Computed values

Formula  Case  Method  Remark  Surface energy [J/m²]
(01-12) surface of α (corundum, R-3c) Ga2O3  chemical potential of water -1.5 eV, referenced to the energy of a free H2O molecule at 0 K, lowest-energy termination identified  r2SCAN+rVV10  this method missed its lab check  1.74
the (110) surface of rock salt (Fm-3m) ZnO  with water at a chemical potential of -1.5 eV from a free molecule's energy at 0 K, lowest termination found  r2SCAN+rVV10  this method missed its lab check  1.54
(101) face of Hf₀.₅Zr₀.₅O₂ in the monoclinic P21/c phase  chemical potential of water -1.0 eV, referenced to the energy of a free H2O molecule at 0 K, lowest-energy termination identified  r2SCAN+rVV10  this method missed its lab check  1.24